First-principles data

| formula | symmetry | case | functional | average isomer shift relative to Ir metal [mm/s] |
|---|---|---|---|---|
| LaIr2Ge4 (lanthanum iridium germanide) | Pnma, no. 62 | recoil-free γ-ray resonance absorption by iridium-193 | DFT (r2SCAN) | 0.04 |